MoNbSe4 (space group P-6m2), Fe substituting for Mo, 1 in 4 by DFT-PBE → density of states within about 0.4 eV of the Fermi level 0.575 states/eV per atom, net spin moment of the cell 0.000 μB, largest spin moment on one atom 0.000 μB